| Formula | System | Method | Remark | Result |
|---|---|---|---|---|
| bare Ru(0001) slab | reaction [C4H7O]* + HfI4 → I* + [C4H7O]HfI3* at a full inhibitor layer of butanal (bound by butanal → C4H7O* + ½ H2; 3.8 per nm²), 10 Pa gas pressure, 1.57 nm² cell | transition-state theory on optB88-vdW//r²SCAN+rVV10 | not checked against measurements; from a constrained structure, not a true saddle; the product can fall back, so it assumes a further step that takes 1 s; the top may be a constrained point on the way into the layer; with estimated vibrations | log10 of the net rate per site in s⁻¹ at 150 °C, ignoring competing reactions 2.3; log10 of the net rate per site in s⁻¹ at 250 °C, ignoring competing reactions 1.1; log10 of the net rate per site in s⁻¹ at 350 °C, ignoring competing reactions -1.3 |
| a-InGaZnO4 (6.9 OH/nm²) | reaction O-H* + HfCl4 → O-HfCl3* + HCl at a full inhibitor layer of aniline (bound by aniline + OH* → C6H6N* + H2O; 4.3 per nm²), less one molecule per cell,, 10 Pa gas pressure, 1.16 nm² cell | transition-state theory on HSE06-D3(BJ)//r²SCAN+rVV10 | not checked against measurements; from a constrained structure, not a true saddle; one patch of a glass that a learned potential made; the slab has a lower form; with estimated vibrations | log10 of the net rate per site in s⁻¹ at 150 °C, ignoring competing reactions 0.3; log10 of the net rate per site in s⁻¹ at 250 °C, ignoring competing reactions 1.1; log10 of the net rate per site in s⁻¹ at 350 °C, ignoring competing reactions 0.6 |
| H/4H-SiC(0001) (one H on every first-layer Si) | reaction Si-H* + HfCl4 → Si-HfCl3* + HCl, 10 Pa gas pressure, 0.98 nm² cell | transition-state theory on rev-vdW-DF2//r²SCAN+rVV10 | this method missed its lab check on sticking probabilities; on the hexagonally stacked one of this polytype's two terraces; with estimated vibrations | log10 of the net rate per site in s⁻¹ at 150 °C, ignoring competing reactions -30.0; log10 of the net rate per site in s⁻¹ at 250 °C, ignoring competing reactions -24.3; log10 of the net rate per site in s⁻¹ at 350 °C, ignoring competing reactions -20.5; log10 of the net rate per site in s⁻¹ at 450 °C, ignoring competing reactions -17.7 |
| bare W(110) slab | reaction Hf(NMe2)4 → C8H23HfN4* + H* (by C-H scission; Hf(NMe2)4 = tetrakis(dimethylamido)hafnium) at a full inhibitor layer of 1,2,4-triazole (bound by triazole → C2H3N3*; 2.7 per nm²), less one molecule per cell,, 10 Pa gas pressure, 1.48 nm² cell | transition-state theory on optB88-vdW//r²SCAN+rVV10 | not checked against measurements; with estimated vibrations | log10 of the net rate per site in s⁻¹ at 150 °C, ignoring competing reactions 2.0; log10 of the net rate per site in s⁻¹ at 250 °C, ignoring competing reactions 2.7; log10 of the net rate per site in s⁻¹ at 350 °C, ignoring competing reactions 1.2 |
| amorphous Si3N4 film surface with NH2 and NH site densities of 4.3 and 4.3 nm⁻², respectively | reaction N-H* + Mo(NMe2)4 → N-Mo(NMe2)3* + HNMe2 (Mo(NMe2)4 = tetrakis(dimethylamido)molybdenum) at a full inhibitor layer of acetylacetone (enol) (bound by Hacac + NH2* → C5H7O2* + NH3; 3.4 per nm²), less one molecule per cell,, 10 Pa gas pressure, 1.16 nm² cell | transition-state theory on HSE06-D3(BJ)//r²SCAN+rVV10 | not checked against measurements; its edge-sharing tetrahedra may be unusually reactive; its electronic state is in doubt; one patch of a glass that a learned potential made; the slab has a lower form; with estimated vibrations | log10 of the net rate per site in s⁻¹ at 150 °C, ignoring competing reactions -38.1; log10 of the net rate per site in s⁻¹ at 250 °C, ignoring competing reactions -31.4; log10 of the net rate per site in s⁻¹ at 350 °C, ignoring competing reactions -26.8 |
| amorphous SiO2 with 4.1 OH per nm² | reaction [C2H2N3]* + HfCl4 → Cl* + [C2H2N3]HfCl3 at a full inhibitor layer of 1,2,4-triazole (bound by triazole + OH* → C2H2N3* + H2O; 3.4 per nm²), less one molecule per cell,, 1.45 nm² cell, gas at 10 Pa | transition-state theory on r²SCAN+rVV10 | not checked against measurements; one patch of a glass that a learned potential made; the slab has a lower form; with estimated vibrations | log10 of the net rate per site in s⁻¹ at 150 °C, ignoring competing reactions -6.9; log10 of the net rate per site in s⁻¹ at 250 °C, ignoring competing reactions -3.1; log10 of the net rate per site in s⁻¹ at 350 °C, ignoring competing reactions -1.6 |
| Cu2O(100) slab with 5.6 bridge-bonded OH per nm² (native Cu oxide model) | reaction O-H* + Hf(MeCp)2Me(OMe) → O-Hf(MeCp)2(OMe)* + CH4 (Hf(MeCp)2Me(OMe) = methoxo(methyl)bis(methylcyclopentadienyl)hafnium), 10 Pa gas pressure, 1.43 nm² cell | transition-state theory on optB88-vdW//r²SCAN+rVV10 | r2SCAN+rVV10 missed its lab check on sticking probabilities; with estimated vibrations | log10 of the net rate per site in s⁻¹ at 150 °C, ignoring competing reactions -0.4; log10 of the net rate per site in s⁻¹ at 250 °C, ignoring competing reactions -1.0; log10 of the net rate per site in s⁻¹ at 350 °C, ignoring competing reactions -1.4; log10 of the net rate per site in s⁻¹ at 450 °C, ignoring competing reactions -1.7 |
| amorphous HfO2 with 6.7 OH per nm² | reaction O-H* + HfCl4 → O-HfCl3* + HCl at a full inhibitor layer of butylamine (bound by BuNH2 + OH* → C4H10N* + H2O; 4.2 per nm²), less one molecule per cell,, 1.19 nm² cell, gas at 10 Pa | transition-state theory on r²SCAN+rVV10 | not checked against measurements; an unconfirmed saddle; one patch of a glass that a learned potential made; the separated products may be too high; with estimated vibrations | log10 of the net rate per site in s⁻¹ at 150 °C, ignoring competing reactions 0.3; log10 of the net rate per site in s⁻¹ at 250 °C, ignoring competing reactions 2.7; log10 of the net rate per site in s⁻¹ at 350 °C, ignoring competing reactions 3.9 |